Computed values

At the DFT-r2SCAN level, Ag on Zr's site in monoclinic ZrO2 (P21/c) (charge +1) (remark: metastable, as the same atoms form a lower defect; the ground state's spin is unsure) shows a Bader atomic charge at a single Zr site (distance to defect centre: 3.5 Å) of 2.67 e, a Bader atomic charge at a single O site (distance to defect centre: 3.5 Å) of -1.30 e, a Bader atomic charge at a single Zr site (distance to defect centre: 3.6 Å) of 2.68 e, a Bader atomic charge at a single Zr site (distance to defect centre: 3.7 Å) of 2.66 e, a Bader atomic charge at a single O site (distance to defect centre: 3.7 Å) of -1.30 e and a Bader atomic charge at a single O site (distance to defect centre: 4.3 Å) of -1.32 e.